According to DFT (LDA), GaS (space group #166) (biaxially strained by -2.4% in the (0001) plane) has a hole effective mass (harmonic mean over directions) of 0.398 m_e, a strain energy of 11.37 meV/atom and a half-trace of the in-plane stress tensor (compression negative) of -3.836 GPa. At the optB88-vdW level, tetragonal TiPbO3 (biaxially strained by +2% in the (110) plane, cell otherwise fixed) shows a hole effective mass (harmonic mean over directions) of 0.558 m_e, a strain energy of 6.278 meV/atom and a half-trace of the in-plane stress tensor (compression negative) of 4.039 GPa. According to DFT-PBE, MnLiAsO4 (space group #82) (under uniaxial strain of -0.8% in the [001] direction) (remark: doubtful) has a hole effective mass (harmonic mean over directions) of 8.890 m_e. According to DFT-r2SCAN, ordered W0.5Mo0.5O3 (space group #103) (remark: doubtful) has a hole effective mass (harmonic mean over directions) of 1.548 m_e. According to DFT-PBEsol, ordered Si0.5Ge2.5N4 (space group #6) (remark: doubtful) has a hole effective mass (harmonic mean over directions) of 8.614 m_e. According to DFT (LDA), In2Al3N5 (space group R3m) (-1% biaxial strain in the (0001) plane) has a hole effective mass (harmonic mean over directions) of 0.571 m_e. At the r2SCAN+D3(BJ) level, 6H-SiC (space group #186) (under uniaxial strain of +3% in the [0001] direction) shows a hole effective mass (harmonic mean over directions) of 0.656 m_e. Experiment gives SiC (6H, P63mc) a hole mass of 1 m_e (p-type, Hall measurements). At the DFT-PBEsol level, ordered In0.25Ga0.75N (space group #156) (under uniaxial strain of -3% in the [0001] direction) shows a hole effective mass (harmonic mean over directions) of 0.438 m_e, a strain energy of 11.02 meV/atom and a uniaxial stress (tension positive) of -8.968 GPa. At the DFT-PBEsol level, K3NbO8 (space group I-42m) (+2% biaxial strain in the (110) plane, other dimensions held) (remark: doubtful) shows a hole effective mass (harmonic mean over directions) of 3.809 m_e. According to r2SCAN+D4, ordered AgCl0.5I0.5 (space group #99) has a hole effective mass (harmonic mean over directions) of 0.753 m_e. At the r2SCAN+rVV10 level, GeSe2 (space group #180) shows a hole effective mass (harmonic mean over directions) of 0.231 m_e. According to LAK, Ta2O5 (space group #59) (in the unit cell of V2O5) has a hole effective mass (harmonic mean over directions) of 1.790 m_e.